Calculated properties

With r²SCAN+rVV10, we obtain for a surface W atom (bonded to H and 10 W; level with the adsorbate-free surface's top heavy atom; one of 2 alike) beside the adsorbed product of the step H2O → OH* + H* (H2O dissociates at a bond to H) on bare W(110) surface (adsorbed at an areal density of 0.88/nm²) (remark: the product may have lower forms) a W–H bond length of 1.92 angstrom, a shortest W–W bond of 2.67 angstrom and a d_max(W–W) of 3.17 angstrom.